Calculated properties

formula, symmetry, method, atomic volume [Å³ per atom]
monoclinic LaB2C4, C2/c, r2SCAN, 12.1